Calculated properties

- reaction Ru(dmbd)(CO)3(g) + 3 N2H4(g) → Ru(s) + 6 HCN(g) + 3 CO(g) + 8 H2(g), dmbd: 2,3-dimethylbutadiene: optB88-vdW//rev-vdW-DF2 (remark: this method missed its lab check, putting depositions too far uphill) electronic reaction energy 9.96 eV, reaction free energy with each gas at 1 bar (200 °C) -0.95 eV, reaction free energy with each gas at 1 bar (300 °C) -2.74 eV, reaction free energy with each gas at 1 bar (400 °C) -4.56 eV